First-principles data

Crystal & Symmetry & Case & Theory & Remark & Average phonon-defect relaxation rate 1/τ at 0.5 THz, force-constant change only [ns⁻¹] & Average phonon-defect relaxation rate 1/τ at 1 THz, force-constant change only [ns⁻¹] & Average phonon-defect relaxation rate 1/τ at 1.5 THz, force-constant change only [ns⁻¹] \\
\hline
ZnInGaO4 & R3m & Ca on Zn's site, ordered model, neutral, 1e20 defects/cm³ & r2SCAN + T-matrix and Boltzmann transport & this method missed its lab check; the real, disordered material conducts heat much less well & 0.040 & 0.67 & 6.2 \\